Computed values

Crystal	Space group	System	Functional	Remark	VBM depth below vacuum [eV]
triclinic Bi2ZnF12	P-1	freestanding sheet, 2 layers	r2SCAN+D3(BJ)+SOC	-	10.89
AuBa2P	-	(110)-oriented slab, about 8 Å thick (on the ordered crystal's own axes)	HISS	-	3.13
orthorhombic C2N2H5Cl	Cmc2_1	freestanding sheet, 1 layer	vdW-DF-cx	doubtful	7.39
monoclinic Ti2ZrHfS8	C2/m	freestanding sheet, 2 layers	r2SCAN+D3(BJ)	-	6.41